DFT results

Q: What does DFT-LDA give for ScPdAs (F-43m) (remark: without LO-TO splitting)?
A: The maximum zone-center phonon frequency (no LO-TO splitting) is 243 1/cm.

Task: estimate the r2SCAN meta-GGA result for MgTl2SiTe4 (I-42m).
Answer: directionally averaged hole effective mass (harmonic mean) 0.546 m0

Task: estimate the r2SCAN meta-GGA result for AlB3N3As (Cm).
Answer: density of electronic states g(E) within roughly 0.2 eV on either side of the Fermi level 0.059 states/eV per atom

Task: estimate the HSE06 hybrid DFT result for InAlMo2O8 (P-3m1).
Answer: calculated E_gap 4.09 eV

Task: estimate the r²SCAN0 result for TiSi2C3 (P3m1) (5 GPa).
Answer: calculated min. direct gap 2.912 eV

Task: estimate the MACE-MPA-0 (machine-learned potential) result for Ca3Al2Te6 (R3).
Answer: bulk modulus 16 GPa

Q: What does HSE06 hybrid DFT give for ZnAgCu (P3m1)?
A: The density of electronic states g(E) within roughly 0.2 eV on either side of the Fermi level is 0.226 states/eV per atom and the ⟨vF⟩ is 13.56 10⁵ m/s.

Q: What does r2SCAN meta-GGA give for ordered Mg0.5Cd0.5O (I-42d)?
A: The electron band mass is 0.27 m0.

Task: estimate the r2SCAN meta-GGA result for Sr2AlAsO6 (Fm-3m).
Answer: θD^el 717.6 K

Task: estimate the DFT-LDA result for VSb2 (I4/mcm) (-1% equibiaxial strain in (110)).
Answer: density of electronic states g(E) within roughly 0.2 eV on either side of the Fermi level 0.812 states/eV per atom, strain energy per atom 2.997 meV/atom and average in-plane stress (σxx + σyy)/2 (tensile > 0) -2.603 GPa

Q: What does DFT (PBEsol) give for Hf2Bi (I4/mmm)?
A: The enthalpy of formation is -0.14 eV/atom.

Q: What does r²SCAN+SOC give for TiIrPtNi (Pmmm)?
A: The density of electronic states g(E) within roughly 0.2 eV on either side of the Fermi level is 0.766 states/eV per atom.